Simulation summary

With CHGNet 0.3.0 (machine-learned potential), we obtain for SiC (carborundum) (Imm2, No. 44) ((010) biaxial strain, ε = +0.75%) an energy difference ΔE with respect to the unstrained lattice of 1.362 meV per atom and an average in-plane stress (tensile positive) of 2.894 GPa.
With DFT-PBEsol, we obtain for GaPOS3 (P1, No. 1) (ε_[001] = +2.4%, uniaxial) an energy difference ΔE with respect to the unstrained lattice of 1.102 meV per atom and a σ (uniaxial, tension positive) of 0.726 GPa.